First-principles data

r2SCAN+SOC predicts that a Vac_{Te}^0 center in Ti6PtTe2 in P-62m (supercell size: 27 atoms, reference: pure elements) (remark: doubtful: it includes the strain energy of another functional's geometry) has a formation enthalpy of 4.1 eV.
DFT (PBEsol) gives a Nb_{Ru}^0 center in NbRuFePt in Pmmm (supercell size: 32 atoms, reference: pure elements) a formation enthalpy of 0.5 eV.
MACE-MPA-0 (machine-learned potential) predicts that an In_{Ga}^0 center (site 2 of 2) in InGa3As2Sb2 in Cmm2 (supercell size: 32 atoms, reference: pure elements) has a formation enthalpy of 0.2 eV.
DFT (LDA) predicts that a neutral O vacancy (site 4 of 7) in MgCd2Zn4O7 in Cm (42-atom cell, from the pure elements) (remark: doubtful: it includes the strain energy of another functional's geometry) has a formation enthalpy of 3.9 eV.
DFT (PBEsol) predicts that a Vac_{As}^0 center (site 5 of 6) in In6GaNAs6 in P1 (supercell size: 42 atoms, reference: pure elements) (remark: doubtful: the cells may differ in a second way, such as a distortion that only some of them made, so their differences needn't come from the stated change) has a formation enthalpy of 1.3 eV.
PET-OMat-S (machine-learned potential) predicts that a Tl_{Bi}^0 center in ScTl2BiSe4 in P2/m (supercell size: 32 atoms, reference: pure elements) has a formation enthalpy of 0.8 eV.
r2SCAN+rVV10 predicts that a Vac_{Zn}^0 center (site 1 of 2) in SnZnO2 in P-1 (supercell size: 32 atoms, reference: pure elements) has a formation enthalpy of 2.3 eV.
BEEF-vdW gives a Sr_{i}^0 center in Sr2Ti2O5 in P4/mmm (supercell size: 36 atoms, reference: pure elements) (remark: doubtful: it includes the strain energy of another functional's geometry) a formation enthalpy of 8.4 eV.